Computed values

With r2SCAN+D4, we obtain for a neutral native Si interstitial (Si(i)) in Ca2Al3Si4 (P2_1, #4) (calculated in a cell of 36 atoms) a density of states within about 0.4 eV of the Fermi level of 0.356 states/eV per atom. Calculations on a neutral Si vacancy (V(Si)) (site 5 of 5) in Ge8Si5C3 (Cm, #8) (calculated in a cell of 48 atoms) with r²SCAN yield a density of states within about 0.4 eV of the Fermi level of 0.191 states/eV per atom. Calculations on neutral antisite S on the C sublattice (S(C)) in MgSc4C2S (P-6m2, #187) (calculated in a cell of 32 atoms) with rev-vdW-DF2 yield a density of states within about 0.4 eV of the Fermi level of 0.523 states/eV per atom. Calculations on a neutral Y vacancy in YNi2B2C (I4/mmm) (30-atom cell) with GGA-PBEsol yield a density of states within about 0.4 eV of the Fermi level of 0.328 states/eV per atom.